According to r2SCAN, OsAsPo (#14) has a density of 12.25 g cm⁻³, a decomposition energy ΔE$_d$ (compound minus competing phases) of 70 meV/atom and an E$_{coh}$ per atom of 4.47 eV atom⁻¹.
According to r2SCAN, Ga$_4$Ti$_2$Lu (#139) has a density of 7.57 g cm⁻³, a decomposition energy ΔE$_d$ (compound minus competing phases) of -10 meV/atom, an E$_{coh}$ per atom of 4.16 eV atom⁻¹ and a DOS at the Fermi level of 0.49 per eV per atom.